Calculated properties

At the r²SCAN level, Nb7Ni6 (R-3m) shows a B0 of 208 GPa.
At the r²SCAN level, Ti3SnN2 (P6_3/mmc) shows a B0 of 182 GPa.
According to r²SCAN+rVV10, Nb3MoSeS7 (R3m) has a B0 of 53 GPa.
At the r²SCAN level, Fe5Ni (Cmmm) shows a B0 of 185 GPa.